Q: What does PBEsol give for a (11-20)-oriented rhombohedral Mg<sub>3</sub>Y<sub>4</sub>Bi surface [R-3m, no. 166] (slab thickness = 13.3 Å)?
A: The electronic DOS in a window of about ±0.2 eV centered on the Fermi energy is 1.049 states/eV per atom.

Task: estimate the TM result for a (11-20)-oriented rhombohedral SrCaPtAl surface [R3m, no. 160] (slab thickness = 8.6 Å) (remark: doubtful).
Answer: electronic DOS in a window of about ±0.2 eV centered on the Fermi energy 0.800 states/eV per atom

Task: estimate the PBEsol result for a (010)-oriented monoclinic AgCuNiSn surface [P2<sub>1</sub>/m, no. 11] (slab thickness = 6.5 Å) (remark: doubtful).
Answer: electronic DOS in a window of about ±0.2 eV centered on the Fermi energy 0.477 states/eV per atom

Q: What does HISS give for trigonal Hf<sub>6</sub>In<sub>2</sub>N [P-3m1, no. 164]?
A: The electronic DOS in a window of about ±0.2 eV centered on the Fermi energy is 0.599 states/eV per atom.

Q: What does TM give for a (110)-oriented tetragonal NbMoCr<sub>2</sub>C<sub>2</sub> surface [P4mm, no. 99] (slab thickness = 8.6 Å)?
A: The electronic DOS in a window of about ±0.2 eV centered on the Fermi energy is 0.734 states/eV per atom.

Task: estimate the rev-vdW-DF2 result for the (110) surface of ZrRuRhGa [F-43m] (11.0 Å film).
Answer: electronic DOS in a window of about ±0.2 eV centered on the Fermi energy 0.500 states/eV per atom

Q: What does r2SCAN give for a (11-20)-oriented mitrofanovite Pt<sub>3</sub>Te<sub>4</sub> surface [R-3m, no. 166] (slab thickness = 8.0 Å)?
A: The electronic DOS in a window of about ±0.2 eV centered on the Fermi energy is 0.336 states/eV per atom.

Q: What does BEEF-vdW give for a (11-20)-oriented rhombohedral Ru<sub>2</sub>PtAg surface [R3m, no. 160] (slab thickness = 4.1 Å)?
A: The electronic DOS in a window of about ±0.2 eV centered on the Fermi energy is 1.429 states/eV per atom.

Task: estimate the rVV10 result for BiTeSe4 [P2/m].
Answer: electronic DOS in a window of about ±0.2 eV centered on the Fermi energy 0.556 states/eV per atom

Q: What does PBEsol give for a (001)-oriented monoclinic Hf<sub>3</sub>ZnGa<sub>3</sub> surface [C2/m, no. 12] (slab thickness = 12.3 Å)?
A: The electronic DOS in a window of about ±0.2 eV centered on the Fermi energy is 0.599 states/eV per atom.

Q: What does LDA give for the (100) surface of UGeTe [I4/mmm] (6.1 Å film)?
A: The electronic DOS in a window of about ±0.2 eV centered on the Fermi energy is 3.006 states/eV per atom, the electron spin polarization in an energy window around E<sub>F</sub> is 84.40 % and the largest atomic spin magnetic moment is 2.035 μ_B.

Task: estimate the optPBE-vdW result for a (001)-oriented orthorhombic La<sub>3</sub>Bi<sub>2</sub>Te surface [Immm, no. 71] (slab thickness = 13.8 Å).
Answer: electronic DOS in a window of about ±0.2 eV centered on the Fermi energy 0.596 states/eV per atom

Task: estimate the HSE12s result for a (100)-oriented tetragonal ScFeSi surface [P4/nmm, no. 129] (slab thickness = 9.7 Å).
Answer: electronic DOS in a window of about ±0.2 eV centered on the Fermi energy 0.350 states/eV per atom, electron spin polarization in an energy window around E<sub>F</sub> 32.75 % and largest atomic spin magnetic moment 2.802 μ_B

Q: What does MGGAC give for a (10-10)-oriented hexagonal Zr<sub>3</sub>Ti<sub>3</sub>GeSi<sub>2</sub> surface [P-62m, no. 189] (slab thickness = 18.2 Å)?
A: The electronic DOS in a window of about ±0.2 eV centered on the Fermi energy is 0.737 states/eV per atom.

Task: estimate the WC result for monoclinic Cu<sub>5</sub>Ge [C2/m, no. 12].
Answer: electronic DOS in a window of about ±0.2 eV centered on the Fermi energy 0.303 states/eV per atom

Q: What does PBEsol give for the (100) surface of LaPd2Ga2 [P4/nmm] (8.8 Å film)?
A: The electronic DOS in a window of about ±0.2 eV centered on the Fermi energy is 0.696 states/eV per atom.

Q: What does HISS+SOC give for the (100) surface of Zr2AuAl2 [P4/mbm] (16.4 Å film)?
A: The electronic DOS in a window of about ±0.2 eV centered on the Fermi energy is 0.292 states/eV per atom.

Task: estimate the r2SCAN result for tetragonal IrNi<sub>5</sub>Zn<sub>4</sub> [P4/mmm, no. 123].
Answer: electronic DOS in a window of about ±0.2 eV centered on the Fermi energy 0.594 states/eV per atom

Q: What does PBEsol give for a (110)-oriented tetragonal CaHfNi<sub>2</sub> surface [P4/mmm, no. 123] (slab thickness = 6.8 Å)?
A: The electronic DOS in a window of about ±0.2 eV centered on the Fermi energy is 0.645 states/eV per atom.

Task: estimate the LDA result for HfNiP [P63/mmc].
Answer: electronic DOS in a window of about ±0.2 eV centered on the Fermi energy 0.533 states/eV per atom

Q: What does PBEsol give for the (110) surface of BaCuGa2 [Cmcm] (7.8 Å film)?
A: The electronic DOS in a window of about ±0.2 eV centered on the Fermi energy is 0.676 states/eV per atom.

Task: estimate the r²SCAN+SOC result for a (100)-oriented tetragonal BaPtGe<sub>3</sub> surface [I4mm, no. 107] (slab thickness = 4.6 Å).
Answer: electronic DOS in a window of about ±0.2 eV centered on the Fermi energy 0.630 states/eV per atom

Q: What does HSE06 give for rhombohedral Ba<sub>2</sub>AuSi [R3m, no. 160]?
A: The electronic DOS in a window of about ±0.2 eV centered on the Fermi energy is 0.535 states/eV per atom and the average Fermi velocity is 3.841 10⁵ m/s.

Task: estimate the PBEsol result for a (10-11)-oriented trigonal BaGa<sub>2</sub>Ge<sub>2</sub> surface [P-3m1, no. 164] (slab thickness = 10.0 Å).
Answer: electronic DOS in a window of about ±0.2 eV centered on the Fermi energy 0.131 states/eV per atom

Task: estimate the PBEsol result for tetragonal ZrNiSi [I4/mmm, no. 139].
Answer: electronic DOS in a window of about ±0.2 eV centered on the Fermi energy 0.681 states/eV per atom, Voigt–Reuss–Hill shear modulus 99.87 GPa, E<sub>Hill</sub> 250.5 GPa, second-order elastic constant C<sub>11</sub> 267.9 GPa, second-order elastic constant C<sub>12</sub> 115.6 GPa and second-order elastic constant C<sub>13</sub> 109.9 GPa

Q: What does PBEsol give for a (110)-oriented tetragonal LaY<sub>5</sub>Al<sub>4</sub> surface [P4/mmm, no. 123] (slab thickness = 7.5 Å) (remark: doubtful: the cell's symmetry or starting geometry may have kept it from a lower structure)?
A: The electronic DOS in a window of about ±0.2 eV centered on the Fermi energy is 1.192 states/eV per atom.

Q: What does HSE12s give for a (110)-oriented cubic MgZrPtAg surface [F-43m, no. 216] (slab thickness = 9.3 Å)?
A: The electronic DOS in a window of about ±0.2 eV centered on the Fermi energy is 0.528 states/eV per atom.

Task: estimate the r2SCAN result for a (11-20)-oriented hexagonal Y<sub>2</sub>TeSe surface [P6<sub>3</sub>/mmc, no. 194] (slab thickness = 8.2 Å).
Answer: electronic DOS in a window of about ±0.2 eV centered on the Fermi energy 0.651 states/eV per atom

Q: What does LDA give for a (110)-oriented cubic RhNiCuZn surface [F-43m, no. 216] (slab thickness = 8.2 Å)?
A: The electronic DOS in a window of about ±0.2 eV centered on the Fermi energy is 1.390 states/eV per atom, the electron spin polarization in an energy window around E<sub>F</sub> is -30.86 % and the largest atomic spin magnetic moment is 0.356 μ_B.

Q: What does r²SCAN+SOC give for a (010)-oriented monoclinic TiMo<sub>2</sub>NbC<sub>4</sub> surface [C2/m, no. 12] (slab thickness = 7.7 Å)?
A: The electronic DOS in a window of about ±0.2 eV centered on the Fermi energy is 0.525 states/eV per atom.

Task: estimate the HSE06 result for a (100)-oriented monoclinic Pd<sub>8</sub>SbP<sub>2</sub> surface [C2/m, no. 12] (slab thickness = 3.5 Å).
Answer: electronic DOS in a window of about ±0.2 eV centered on the Fermi energy 0.511 states/eV per atom

Q: What does r²SCAN+SOC give for a (100)-oriented tetragonal Au<sub>2</sub>Ag<sub>2</sub>SnBi surface [I4mm, no. 107] (slab thickness = 6.2 Å) (remark: doubtful)?
A: The electronic DOS in a window of about ±0.2 eV centered on the Fermi energy is 0.301 states/eV per atom.